Calculated properties

SrSeO3 (space group P213) by r²SCAN -> net magnetic moment μ 0.00 μ_B/atom
Li2CoMnO4 (space group P1) by r2SCAN+U -> net magnetic moment μ 0.38 μ_B/atom